{"formula": "Ba2MgTe3", "sg": "Pnma, orthorhombic", "case": "compare: mixture", "xc": "LDA against the same mixture relaxed again", "ΔE_LDA vs. competing-phase mixture [meV atom⁻¹]": -20}
{"formula": "YRh5", "sg": "P6/mmm, hexagonal", "case": "compare: mixture", "xc": "LDA against the same mixture relaxed again", "ΔE_LDA vs. competing-phase mixture [meV atom⁻¹]": 107}
{"formula": "Zr4N3", "sg": "C2/m, monoclinic", "case": "compare: mixture", "xc": "LDA against the same mixture relaxed again", "ΔE_LDA vs. competing-phase mixture [meV atom⁻¹]": -21}
{"formula": "HfCo2B2", "sg": "I4/mmm, tetragonal", "case": "compare: mixture", "xc": "LDA against the same mixture relaxed again", "ΔE_LDA vs. competing-phase mixture [meV atom⁻¹]": -127}
{"formula": "Ta4AlC3 MAX phase", "case": "compare: mixture", "xc": "LDA against the same mixture relaxed again", "ΔE_LDA vs. competing-phase mixture [meV atom⁻¹]": 1}
{"formula": "Ca4Al2Si2O11", "sg": "C2, monoclinic", "case": "compare: mixture", "xc": "LDA against the same mixture relaxed again", "ΔE_LDA vs. competing-phase mixture [meV atom⁻¹]": -6}
{"formula": "X2-Sc2SiO5", "sg": "C2/c", "case": "compare: mixture", "xc": "LDA against the same mixture relaxed again", "ΔE_LDA vs. competing-phase mixture [meV atom⁻¹]": 21}
{"formula": "CuBeGaSe3", "sg": "Cm, monoclinic", "case": "compare: mixture", "xc": "LDA against the same mixture relaxed again", "ΔE_LDA vs. competing-phase mixture [meV atom⁻¹]": 26}